r²SCAN gives a Zn atom (bonded to 4 O at 1.88 to 2.03 Å) in amorphous indium gallium zinc oxide with an atomic ratio of In:Ga:Zn = 1:3:6 (quenched, defect-free, sample ID 3) (remark: such values missed their lab check; a learned potential made the glass) a ⁶⁷Zn quadrupole coupling C_Q (eQV_zz/h) of 24.4 MHz and a quadrupolar asymmetry parameter η_Q of 0.67.